r²SCAN+SOC run on Pt2Cu3 (P42/m), neutral Cu vacancy (next to 6 Cu and 6 Pt), 40-atom cell finished: electronic DOS in a window of about ±0.4 eV centered on the Fermi energy = 0.613 states/eV per atom
r2SCAN run on InAl3SbAs3 (P1) finished: electron band mass = 0.14 m₀
r2SCAN run on Ca2LaY (P4mm), (110) surface, 5.3 Å film finished: mean nearest-neighbour distance = 3.501 Å, slab thickness between the outermost nuclei = 2.841 Å, min. internuclear distance = 3.338 Å
MS1 run on K2YScTe8 (P422) finished: cell volume per atom = 33.9 A^3/atom
HISS run on Ga4AlSb5 (I-4) finished: electron band mass = 0.15 m₀
r2SCAN run on FrK2As (Fm-3m), Si substituting for As, 1 in 8 finished: total magnetic moment per cell = 1 Bohr magnetons
r2SCAN run on MnCo2Ge (Fm-3m), substitutional Cu impurity at the Mn site, 1 out of 8 finished: unit-cell parameter a = 5.696 Å, avg. dopant–NN distance (8 neighbors) = 2.424 Å, relative variation of the volume per atom = 0.552 %
HSE06 run on Ag2In2GaSn3 (C222) (remark: doubtful: it relaxed to a cell whose proportions differ from the given one's by over 8%) finished: electronic DOS in a window of about ±0.4 eV centered on the Fermi energy = 0.344 states/eV per atom, energy of mixing ΔE_mix (reference states: Ag2In3Sn3 and Ag2Ga3Sn3, both in space group C222) = 4.112 meV atom⁻¹
r2SCAN run on Ag2In6Sn (Cm), neutral C interstitial, 27-atom supercell, referenced to the pure elements finished: defect formation enthalpy ΔHf = 2.51 eV
HSE06 run on Ta3Sn (Pm-3n), substitutional W impurity at the Ta site, 1 out of 24 finished: substitutional energy = 0.34 eV
r²SCAN+rVV10 run on CaMoO4(110) surface (I41/amd), thickness t = 10.4 Å finished: EA = 3.90 eV
optB88-vdW run on rhombohedral Al4C3 finished: calculated largest Eg near the Fermi energy = 1.712 eV, calculated energy gap between occupied and unoccupied states = 1.712 eV; vs experimental value: band gap = 3.0 eV (approximate value)